Calculated properties

Q: What does r2SCAN give for VSi<sub>2</sub> (vanadium disilicide) (P6<sub>2</sub>22, no. 180) (C40, [-12-1-3](11-21) shear, all other σ<sub>ij</sub> = 0)?
A: The stored elastic energy under 1.4% shear deformation is 1.2 meV/atom, the stored elastic energy under 3.5% shear deformation is 7.6 meV/atom, the stored elastic energy under 7% shear deformation is 29.9 meV/atom, the stored elastic energy under 10.5% shear deformation is 66.0 meV/atom, the stored elastic energy under 14% shear deformation is 113.8 meV/atom and the stored elastic energy under 17.5% shear deformation is 170.5 meV/atom.

Q: What does r²SCAN on HSE06 geometries give for antisite Si on the C sublattice paired with a substitutional vanadium impurity at the Si site in 4H-silicon carbide (4H stacking, q = 0, S = 1/2, C and Si sublattice sites both k-type, ≈C1 symmetry)?
A: The N↑ − N↓ summed over all C atoms is 0.03 electrons, the N↑ − N↓ summed over all Si atoms is 0.07 electrons and the N↑ − N↓ summed over all V atoms is 0.89 electrons.

Task: estimate the PBEsol on r²SCAN+rVV10 geometries result for a wurtzite Ga<sub>0.67</sub>Sc<sub>0.33</sub>N(0001) capacitor with shorted CoAl(110) electrodes (8 cation layers thick, ordered alloy with zigzag minority-cation chains, CsCl-type CoAl strained to match the film, abrupt interfaces, single domain) (remark: not checked against measurements; the electrode is strained by up to 6.6%).
Answer: through-thickness electric field in the film (positive along P, negative against it) 3.8 MV/cm

Task: estimate the HSE06 result for a substitutional Al impurity at the Hf site paired with a substitutional Si impurity at the Hf site in HfZrO<sub>4</sub> (HZO) (Pc, no. 7) (polar orthorhombic phase, Hf and Zr in alternate (001) planes, charge 0, spin 1/2, about C1 symmetry, nucleus: Si with 4 O at 1.67 to 1.70 Å, part of the defect, 2.86 Å from the atom with the most spin) (remark: a lower, rearranged state exists).
Answer: integrated spin magnetization in the atom's Voronoi volume -0.001 electrons and net p-electron spin within the atom's projector augmented-wave sphere -0.001 electrons